DFT results

- bare RuAl(110), surface Al atom (bonded to 6 Ru and 4 Al, and to I of the adsorbate; level with the adsorbate-free surface's top heavy atom) beside reacted SiH2I2 (split into SiH (on Ru), H (on Ru), I (on Ru) and I (on Al and Ru)), coverage 1.00 per nm²: r2SCAN ΔSCF on r2SCAN+rVV10 geometries (remark: its lab check passed, but had no case like this; its calibration, in a metal, may not carry over; other products may be lower) binding energy E_b of the aluminum 2p3/2 level with respect to the Fermi energy after calibration to one experimental line 72.36 eV
- clean α-Al2O3(0001) slab, surface Al atom (bonded to 3 O, and to O of the adsorbate; 0.3 Å above the adsorbate-free surface's top heavy atom) beside intact adsorbed EtOH, 0.73 nm⁻² coverage: HSE06 ΔSCF on r2SCAN+rVV10 geometries (remark: its calibration, in a metal, may not carry over) Al 2p3/2 core-level binding energy (CLBE, from the surface's pre-adsorption vacuum level, aligned to one measured peak) 78.55 eV
- bare, unpassivated (110) NiAl, surface Al atom (bonded to 6 Ni and 4 Al, and to O of the adsorbate; 0.1 Å above the adsorbate-free surface's top heavy atom; one of 2 alike) beside reacted CO2 (split into O (on Al and Ni) and CO (on Ni)), 1.08 nm⁻² coverage: RPBE ΔSCF on r2SCAN+rVV10 geometries (remark: its lab check passed, but had no case like this; its calibration, in a metal, may not carry over; other products may be lower) binding energy E_b of the aluminum 2p3/2 level with respect to the Fermi energy after calibration to one experimental line 72.87 eV
- bare, unpassivated (10-10) AlN, surface Al atom (bonded to 3 N, and to O of the adsorbate; 0.1 Å above the adsorbate-free surface's top heavy atom) beside reacted EtOH (split into C2H5O (on Al) and H (on N)), 1.08 nm⁻² coverage: PBEsol ΔSCF on r2SCAN+rVV10 geometries (remark: its lab check passed, but had no case like this; its calibration, in a metal, may not carry over; other products may be lower) Al 2p3/2 core-level binding energy (CLBE, from the surface's pre-adsorption vacuum level, aligned to one measured peak) 77.82 eV
- pristine Al(111), surface Al atom (bonded to 9 Al, and to Cl of the adsorbate; 0.2 Å above the adsorbate-free surface's top heavy atom) beside reacted SiH2Cl2 (split into ClH2Si (on Al) and Cl (on Al)), 0.91 nm⁻² coverage: RPBE ΔSCF on r2SCAN+rVV10 geometries (remark: its lab check passed, but had no case like this; other products may be lower) binding energy E_b of the aluminum 2p3/2 level with respect to the Fermi energy after calibration to one experimental line 73.04 eV, XPS chemical shift of Al 2p3/2 from the substrate component 0.39 eV